Q: What does transition-state theory on r²SCAN+rVV10 (no better than guessing on published processes) give for the initial uptake of bis(ethylcyclopentadienyl)ruthenium after the inhibitor hexamethyldisilazane (100 Pa; a layer with a one-molecule gap in each cell wherever it stays) on bare TiN(100) versus amorphous Si3N4 with 4.3 NH2 and 4.3 NH per nm² (precursor at 10 Pa) (remark: this method missed its lab check on sticking probabilities; first steps on ideal surfaces, not a film's selectivity; one patch of a glass that a learned potential made; the limits are for a further step that takes 1 s or no time; the slab has a lower form; this approach missed its lab check on selectivity; uptake on Si3N4 is rough; uptake on TiN(100) is rough)?
A: The lower limit of log10 of the uptake rate on TiN(100) over that on Si3N4 at 150 °C is 23.0 and the upper estimate of the log10 relative uptake rate, TiN (100) versus Si3N4, at 150 °C is 24.2.